Calculated properties

Within LAK, Ta2VN3 in P-62c is found to have a calculated band gap of 0.00 eV.
Within HSE06, SrPb5Te6 in C2/m is found to have a calculated band gap of 1.55 eV.
Within PBEsol, WMoPt2 in Pmmm (in the unit cell of WMoRh2) is found to have a calculated band gap of 0.00 eV.
Within HSE06, SrCa2Ga4 in Immm ((001) in-plane biaxial strain of +3.6%, no out-of-plane cell relaxation) is found to have a calculated band gap of 0.00 eV.